{"formula": "zirconium chromium silicide Zr₂Cr₃Si", "sg": "No. 194", "case": "neutral silicon monovacancy, vs. pure elements, 36 atoms/cell", "xc": "SevenNet-0 (machine-learned potential)", "formation energy E_f [eV]": 4.24}